## amorphous indium gallium zinc oxide with an atomic ratio of In:Ga:Zn = 3:2:1, O atom (bonded to 2 Ga and 1 Zn; 3.63 Å from the defect) at interstitial H (charge -1; as a hydroxyl; nearest metals Zn at 2.4 Å, Ga at 2.4 Å, Ga at 2.5 Å, Ga at 2.7 Å and In at 2.9 Å)
LAK on r²SCAN geometries results
remark: such values missed their lab check; a learned potential made the glass; metals trap two of the electrons, and in HSE06 such forms are almost never as stable as charge +1; includes a lasting rearrangement of the glass
electric quadrupole coupling constant C_Q of the O-17 nucleus: 4.75 MHz

## hydroxylated α-Al2O3(1-102) surface with 4.1 terminal and 4.1 bridging OH groups per nm², C atom (bonded to 2 O and C, and to O of the surface) of intact adsorbed acetic acid, coverage 0.82 per nm²
r²SCAN+rVV10 results
remark: a bond of the surface opens
minimum bond distance r_min(C–O): 1.34 Å
longest C–O bond: 1.51 Å
bonded C–C distance: 1.52 Å
C–O bond length to the surface: 1.42 Å
z coordinate relative to the highest non-hydrogen atom of the slab without adsorbate: -0.1 Å

## HO2⁻ cleavage of the Si–N bond in Si(NHSiH3)2(OH)–NHSiH3 (Si3N4 cluster model) in aqueous solution, without O–O bond scission, 3 further explicit waters, etchant at 1 mol/L, associative path
ωB97M-V/C-PCM//B3LYP-D4 results
remark: this method missed its lab check
ΔG of the reactant complex vs. separated reactants (25 °C): -12.9 kJ mol⁻¹
ΔG_TS1 relative to the sum of the isolated reactants (Si–O bond making, T = 25 °C): 28.9 kJ mol⁻¹
free energy of intermediate 1 (adduct) at 25 °C with respect to the separated reactants: 12.2 kJ mol⁻¹
relative free energy of the second transition structure (H transfer) at 25 °C, with the sum of the isolated reactants set to zero: 46.3 kJ mol⁻¹
Gibbs energy ΔG of the 2nd intermediate (addition complex) relative to the infinitely separated reactants at 25 °C: 36.1 kJ mol⁻¹
G(INT3, adduct) − G(separated reactants) at 25 °C: 36.1 kJ mol⁻¹

## amorphous In-Ga oxide (In:Ga = 1:5), Ga atom (bonded to 4 O; 3.16 Å from the defect) at an O vacancy (charge 0; the missing O was bonded to 2 In and 2 Ga; nearest metals Ga at 1.0 Å, Ga at 2.2 Å, In at 2.2 Å, In at 2.8 Å and Ga at 3.2 Å)
LAK on r²SCAN geometries results
remark: such values missed their lab check; a learned potential made the glass
nuclear quadrupole coupling constant C_Q of ⁷¹Ga: 26.5 MHz

## S diffusing inward at the Si-terminated hexagonal MoSi2(10-11) surface, 1.4 S atoms/nm², from its most stable site on the surface to that up to 2.15 Å deep
r²SCAN+rVV10 on rescaled rev-vdW-DF2 geometries results
remark: not checked against measurements; the saddle leads to a state with a displaced host atom
overall activation energy (no ZPE): 5.69 eV

## neutral hydrolysis of the B–O bond of the borosilicate glass model cluster B(OH)2–OSi(OH)3 in water, 2 further explicit waters, in pure water, associative path
ωB97M-V/SMD//B3LYP-D4 results
remark: this method missed its lab check
in vacuo electronic energy contribution to the free energy of activation at 25 °C: -6.9 kJ mol⁻¹
continuum solvation contribution to ΔG‡ at 25 °C: 19.8 kJ mol⁻¹
ΔZPVE term in ΔG‡ (25 °C): 6.0 kJ mol⁻¹
finite-temperature enthalpy correction to the Gibbs free energy barrier (without ZPVE) at 25 °C: -8.6 kJ mol⁻¹
entropy term (-TΔS) of the free energy barrier at 25 °C: 61.9 kJ mol⁻¹

## amorphous SiO2 with 4.1 OH per nm², band of the Ru-C stretch of CH bonded to two C and Ru (the higher in wavenumber of 2 such; 2 modes per cell) at the reacting site before the step O-H* + O-Ru(EtCp)* → (O)2Ru* + EtCpH (earlier: Ru(EtCp)(dmpd) binds at O-H and loses dmpd as Hdmpd; dmpd = 2,4-dimethylpentadienyl), 1.5 nm² cell
r²SCAN+rVV10 results
remark: one small patch, and a learned potential made the glass; less sure, as it couples to atoms that were held
contribution of the assigned motion to the band: 42 %

## beta-Ga2O3 [C2/m], Be on Ga's site next to F on O's site, charge +1, spin 1/2, on the Ga site with 4 O at a mean 1.84 Å and the O site with 3 Ga at a mean 1.91 Å, about C1 symmetry, nucleus: Ga with 4 O at 1.83 to 1.87 Å, 3.25 Å from the atom with the most spin
PBEsol on HSE06 geometries results
⁶⁹Ga quadrupole coupling constant: 20.1 MHz
integrated spin magnetization in the atom's Voronoi volume: -0.001 electrons

## amorphous Ga-Zn oxide (Ga:Zn = 2:1), O atom (bonded to 2 Ga and 1 Zn at 1.84 to 2.00 Å), defect-free, quenched sample 6
r²SCAN results
remark: such values missed their lab check; a learned potential made the glass
electric quadrupole coupling constant C_Q of the O-17 nucleus: 4.98 MHz
electric field gradient asymmetry parameter: 0.79

## initially bare InP(110), after adsorbing 2.7 Br per nm², removal of one surface atom as PBr3(g), 1.47 nm² cell
r²SCAN+rVV10 results
remark: not checked against measurements; a rebuilt layer, which a real surface needn't reach; an upper bound
energy of removal at the most favourable site found, using surface ligands where any are needed: 4.75 eV

## h-boron nitride [P6_3/mmc, hexagonal], Al-Be pair (AlB–BeB), at the measured lattice, charge +1, spin 1, about C1 symmetry, nucleus: Be with 3 N at 1.55 to 1.58 Å, part of the defect, 1.58 Å from the atom with the most spin
HSE06 results
smallest-magnitude principal ⁹Be hyperfine value: 3.00 MHz
intermediate-magnitude principal ⁹Be hyperfine value: 4.72 MHz
largest-magnitude principal ⁹Be hyperfine value: 5.88 MHz

## HCOO adsorbed on Ir(111) precovered with 2.9 CH2CHCH2 per nm², 1.03 nm² cell
optB88-vdW//rev-vdW-DF2 results
remark: the same calculation in rev-vdW-DF2 missed its lab check on clean surfaces
E_form (ref. H2O(g), CH4(g), H2(g)): 1.00 eV
E_ads − E_ads(clean surface), positive if weaker: 0.01 eV

## GaN (gallium(III) nitride), Ge-F pair (Ge_{Ga}–F_{i}), charge +1, spin 1/2, about C1 symmetry, nucleus: Ga with 4 N at 1.95 to 1.97 Å, 2.65 Å from the atom with the most spin
DD-PBE0 on HSE06 geometries results
remark: this charge is never the stable one
⁶⁹Ga quadrupole coupling constant: -3.05 MHz
integrated spin magnetization in the atom's Voronoi volume: -0.001 electrons

## amorphous indium gallium zinc oxide with an atomic ratio of In:Ga:Zn = 1:3:6, O atom (bonded to 1 Ga and 3 Zn; 3.65 Å from the defect) at interstitial H (charge +1; as a hydroxyl; nearest metals Ga at 2.4 Å, Ga at 2.5 Å, Zn at 2.8 Å, In at 3.4 Å and Zn at 3.5 Å)
r²SCAN results
remark: such values missed their lab check; a learned potential made the glass
electric quadrupole coupling constant C_Q of the O-17 nucleus: -2.93 MHz
electric field gradient asymmetry parameter: 0.36

## hydroxyl-covered wurtzite-type ZnO(0001) bearing 5.6 bridge-bonded OH groups per square nanometer, surface Zn atom (bonded to 3 O, and to O of the adsorbate; 1.2 Å below the adsorbate-free surface's top heavy atom) beside reacted H2O2 (split into HO2 (on Zn) and H (on O)), coverage 0.92 per nm²
r²SCAN ΔSCF on r²SCAN+rVV10 geometries results
remark: the slab has an unscreened polarization field; the slab's own field lowers the top's lines by roughly 0.2 eV against the substrate's; other products may be lower
Zn 2p3/2 chemical shift referenced to the substrate's own Zn 2p3/2 line: 0.11 eV
Zn 2p3/2 CLS in the initial-state approximation, relative to the substrate peak: -0.08 eV

## fluorinated (111) surface of cubic bixbyite Y2O3 with 3.1 bridging F atoms per nm², surface Y atom (bonded to 5 O, and to S of the adsorbate; 1.4 Å below the adsorbate-free surface's top heavy atom; one of 3 alike) beside reacted EtSH (split into C2H5S (on Y) and H (on O)), coverage 0.52 per nm²
HSE06 ΔSCF on r²SCAN+rVV10 geometries results
remark: its lab check passed, but had no case like this; its calibration, in a metal, may not carry over; other products may be lower; less sure for a transition metal in a compound
E_B(Y 3d5/2) (adsorbate-free surface E_vac = 0, calibrated to one experimental line): 161.39 eV

## adsorbate-free (111) surface of CoSi2 with Si/Co/Si as its top three atomic layers, surface Si atom (bonded to 3 Co and 2 Si, and to I of the adsorbate; 0.1 Å below the adsorbate-free surface's top heavy atom; one of 2 alike) beside intact adsorbed SiI4, coverage 0.91 per nm²
PBEsol ΔSCF on r²SCAN+rVV10 geometries results
remark: its lab check passed, but had no case like this; at best metastable, as a reacted form is lower
Si 2p3/2 BE (vs. E_F, one-point calibration to experiment): 99.27 eV
Si 2p3/2 chemical shift referenced to the substrate's own Si 2p3/2 line: -0.31 eV

## (0001)-oriented wurtzite AlN between shorted (001)-oriented nickel electrodes, 8 cation planes thick, fcc Ni strained to fit the film, abrupt single-domain model
r²SCAN+rVV10 results
remark: the same calculation in HSE06 missed its lab check; the electrode is strained by up to 5.8%
electron injection barrier at the electrode from which the polarization points away: 2.98 eV
electron barrier Φ_e at the interface with positive bound polarization charge: 3.09 eV
hole barrier height for polarization directed away from the interface: 1.95 eV
hole barrier Φ_h at the interface with positive bound polarization charge: 1.84 eV

## MgZn3Se4 [P-43m], interstitial Ag, an ordered alloy
r²SCAN results
Q_Bader(Ag), q = +1: 0.18 e

## MoOCl3* → MoOCl2* + Cl* on Mo(110) already carrying 14.3 × 10¹⁴ Al adatoms/cm², 1.12 nm² cell
harmonic transition-state theory on rev-vdW-DF2 results
remark: this method missed its lab check on clean surfaces' barriers; may be too fast, as any rise to the separated fragments isn't counted
log₁₀ of the surface reaction probability per collision from the gas phase at 300 °C: 0.0

## ferroelectric orthorhombic hafnium dioxide, W dopant on a Hf site (WHf), net spin 2 μB at charge -2 and 1 μB at charge -3
HSE06 results
remark: one charge is never the lowest (negative U); such values missed their lab check
E(q = -2, R_eq of q = -3) − E(q = -2, R_eq of q = -2): 1.26 eV
Huang–Rhys factor S for relaxation in charge state -2 from the geometry of charge state -3: 57
1D effective phonon energy ħΩ, charge -2, -2/-3 CCD: 18 meV
E(q = -3, R_eq of q = -2) − E(q = -3, R_eq of q = -3): 1.21 eV
Huang–Rhys factor S for relaxation in charge state -3 from the geometry of charge state -2: 60
1D effective phonon energy ħΩ, charge -3, -2/-3 CCD: 16 meV

## CaF2 [Fm-3m], interstitial H, net spin 1 μB at charge 0 and 0 μB at charge -1
HSE06 results
remark: one charge is never the lowest (negative U); such values missed their lab check
emission bandwidth at 0 K for electron capture by a center of charge 0: 0.72 eV
PL FWHM (0 K, hole capture, initial charge -1): 0.74 eV

## CF3/Si(111):H, with each top-layer Si bonded to a single H, coverage 0.87 per nm², intact
RPBE-D3//r²SCAN+rVV10 results
remark: not checked against measurements; at best metastable, as a reacted form is lower in r2SCAN+rVV10; a bond of the surface opens
energy of adsorption, negative when adsorption is favorable: -0.31 eV

## nitrogen-containing SiO2 on the ±(0001) surfaces of 4H-SiC, C atom (bonded to 1 H at 1.09 Å, 1 C at 1.70 Å and 2 Si at 1.85 Å; 4.1 Å from the defect's centre; 0.1 Å into the amorphous SiO2 from the interface at the Si face (0001) of 4H-SiC) at an O vacancy with added 2 H (charge +2; 1.3 Å into the amorphous SiO2 from the interface at the Si face (0001) of 4H-SiC) in a stack
HSE06 ΔSCF results
remark: atoms' shifts narrowly missed their lab check; one small model of the interface
defect-induced shift in the C 1s binding energy of the same atom: 2.32 eV

## near-interface V_Si in a SiO2/Si0.5Ge0.5(001) stack (Si0.5Ge0.5 strained to Si), 0.9 Å into the Si0.5Ge0.5 from interface 1, at a site bonded to 1 Ge + 2 O + 1 Si, Fermi level at the VBM of Si0.5Ge0.5, against Si
HSE06 results
remark: one site in one model; not checked against measurements
formation energy of the defect with charge q = -2: 3.20 eV

## MgO [Fm-3m], F on O's site next to Ti on Mg's site, charge 0, spin 3/2, about Cs symmetry, nucleus: O with 5 Mg at 2.00 to 2.11 Å and 1 Ti at 2.22 Å, 2.22 Å from the atom with the most spin, mean of 2 alike
r²SCAN on HSE06 geometries results
quadrupolar coupling constant χ of oxygen-17: -0.20 MHz
integrated spin magnetization in the atom's Voronoi volume: 0.085 electrons

## HfZrO4 (hafnium zirconate) [Pc, monoclinic], La-W pair (LaHf–WHf), polar orthorhombic phase, Hf and Zr in alternate (001) planes, charge -2, spin 3/2, about C1 symmetry, nucleus: Zr with 7 O at 2.08 to 2.22 Å, 3.43 Å from the atom with the most spin
HSE06 results
remark: hardly checked against measurements for such a metal; the isotropic part lacks core polarization
⁹¹Zr dipolar hyperfine term T (A∥ = a_iso + 2T): -0.35 MHz

## gas-phase formation of Hf(CH3O)3(PH2) and CH3OH from Hf(CH3O)4 and PH3 by protonolysis
ωB97M-V//ωB97X-D3(BJ) results
remark: this method missed its lab check on transition metals' reaction enthalpies
ΔH of reaction at 298 K: 111.1 kJ mol⁻¹
reaction free energy ΔG at 100 °C and 1 bar: 100.0 kJ mol⁻¹
reaction free energy ΔG at 200 °C and 1 bar: 95.9 kJ mol⁻¹
reaction free energy ΔG at 300 °C and 1 bar: 91.6 kJ mol⁻¹
reaction free energy ΔG at 400 °C and 1 bar: 87.0 kJ mol⁻¹

## zero-bias MIM junction of FE Hf0.5Zr0.5O2(001) (Pca2_1) with Mo(110) on both sides, 8 cation planes thick, ordered alloy, bcc Mo strained to fit the film, abrupt single-domain model, polarization counted from cubic fluorite, with Ta in place of all the outermost cations and 1/2 O added for each outermost cation at its top interface, polarized toward the top interface
PBEsol on r²SCAN+rVV10 geometries results
remark: not checked against measurements
out-of-plane electric field E_z inside the film (negative if antiparallel to P): -1.1 MV/cm

## unmodified AlN (10-10) surface, ordered monolayer of the phosphonic acid C12H11O3P (R-PO(OH)2 → RPO3H* + H*, R = biphenyl-4-yl, H* on a surface anion), 2.59 molecules per nm², 2 per cell
BEEF-vdW on rev-vdW-DF2 geometries results
remark: this kind of calculation missed its lab check; such changes were mostly too negative; protons moved, so the layer isn't quite the equation's product
Φ_coated − Φ_uncoated (step in E_vac at zero band bending): 1.60 eV

## an O vacancy in amorphous In-Zn oxide (In:Zn = 1:5), 150-atom sample no. 5
HSE06 (relaxed in HSE06) + transition-state theory with r²SCAN prefactors results
remark: a learned potential made the glass; not checked against measurements
log10 D_0 (cm²/s), q = +2, 100–400 °C: -0.3

## diffusion of the interstitial F in bulk Al3Sc
r²SCAN results
remark: this method missed its lab check
migration energy: 0.59 eV